Computed values

HISS+SOC run on Al₄InN₂P₃ in #160, ε_biax = +2% in the (101̄0) plane finished: calculated E_g (direct) = 0.810 eV, energy difference ΔE with respect to the unstrained lattice = 9.749 meV/atom, half-trace of the in-plane stress tensor (compression negative) = 4.615 GPa